At the DFT (r2SCAN) level, the 102 O atoms in a-InGaZnO (In:Ga:Zn = 3:2:1) (non-defective cell, melt-quench realization 7) (remark: not checked against measurements; a learned potential made the glass) shows an rms deviation of per-atom initial-state O 1s shifts from their mean of 0.34 eV, a min. O 1s ΔEB (initial state, vs. mean) of -0.92 eV and a most positive initial-state O 1s chemical shift from the average binding energy of these oxygen atoms of 0.69 eV.

At the DFT (r2SCAN) level, the 108 O atoms in amorphous In-Ga oxide (In:Ga = 2:1) (defect-free, quenched sample 7) (remark: not checked against measurements; a learned potential made the glass) shows an rms deviation of per-atom initial-state O 1s shifts from their mean of 0.39 eV, a min. O 1s ΔEB (initial state, vs. mean) of -0.86 eV and a most positive initial-state O 1s chemical shift from the average binding energy of these oxygen atoms of 0.89 eV.